Crystal; Space group; Method; r2SCAN-based critical temperature within the isotropic Migdal–Eliashberg formalism [K]
tetragonal O2PbZr2; I4/mmm; isotropic Eliashberg theory in r2SCAN; 2.9
Nb2Mn; I4/mmm; isotropic Eliashberg theory in r2SCAN; 0.0
ThZr5Ni2; Amm2; isotropic Eliashberg theory in r2SCAN; 9.6